Formula  Theory  Remark  Result
tetragonal MnAl (001) deposited on orthorhombic NdScO₃ (100)  r²SCAN+rVV10  this method failed a lab check: work of separation  work per unit area to separate the interface into two free surfaces 1.69 J/m^2
Pd(001) on WO3(010) (monoclinic tungsten trioxide structure)  r²SCAN+rVV10  this method failed a lab check: a work of adhesion's change between two substrates  reversible work per unit area to separate the interface into two free surfaces 0.74 J/m^2; interfacial work of adhesion (bounded above by 2γ of the metal) 0.74 J/m^2; Young–Dupré contact angle 130 deg
orthorhombic BiGaO₃ (100) deposited on orthorhombic Si₂N₂O (110)  r²SCAN+rVV10  -  work per unit area to separate the interface into two free surfaces 2.44 J/m^2; shortest nearest-neighbor distance across the interface 1.62 Å; interfacial dipole -1.22 eV
rhombohedral Sb₂Te₃ (0001) deposited on cubic La₂Hf₂O₇ (110)  r²SCAN+rVV10  -  work per unit area to separate the interface into two free surfaces 0.27 J/m^2; shortest nearest-neighbor distance across the interface 3.20 Å; interfacial dipole -0.02 eV